Simulation summary

Si0.5Ge0.5(100)-(2×1), with one H on each dimer atom | r2SCAN ΔSCF on r2SCAN+rVV10 geometries (remark: one random arrangement of the alloy; a 3p hole stands in for the 3d one) | Ge 3d5/2 core-electron binding energy (CEBE) in the slab interior at ~4 Å depth, referred to vacuum and anchored to one measured line 33.63 eV
Ge(100)-(2×1), with one SH and one H on each dimer, and every SH on the same side of the row, surface Ge atom (bonded to S and 3 Ge; 2.1 Å below the surface's top heavy atom; one of 4 alike) | r2SCAN ΔSCF on r2SCAN+rVV10 geometries (remark: its lab check passed, but had no case like this; a 3p hole stands in for the 3d one) | Ge 3d5/2 BE (vs. E_vac, one-point calibration to experiment) 34.52 eV | ΔBE(Ge 3d5/2) vs. the substrate peak 0.36 eV | initial-state contribution to the substrate-referenced germanium 3d5/2 binding-energy shift 0.20 eV | Ge 3d5/2 final-state shift vs. the substrate line 0.16 eV